Computed values

Task: estimate the SevenNet-0 (machine-learned potential) result for Zn₄InScO₇ (P6₃/mmc).
Answer: VRH shear modulus G 44.22 GPa, E_VRH 119.9 GPa, elastic stiffness coefficient c11 210.7 GPa, elastic stiffness coefficient c12 131.5 GPa, elastic stiffness coefficient c13 88.16 GPa and elastic stiffness coefficient c33 210.3 GPa

Task: estimate the r2SCAN result for ScNiBi (F-43m) (on the lattice of ScNiSb) (remark: doubtful: the gap is so narrow that the bands may be inverted).
Answer: hole conductivity effective mass (directional harmonic mean) 0.285 m₀